DFT results

Within HSE, the (Mg_Ga–Be_Ga) defect complex in hexagonal GaN (charge -1, spin 1/2, about C1 symmetry, nucleus: Ga with 4 N at 1.93 to 1.97 Å, 1.97 Å from the atom with the most spin) (remark: the isotropic part lacks core polarization) is found to have a ⁶⁹Ga isotropic hyperfine coupling of -97.0 MHz and an axial hyperfine coupling constant b of ⁶⁹Ga (with A∥ = a + 2b) of 2.17 MHz.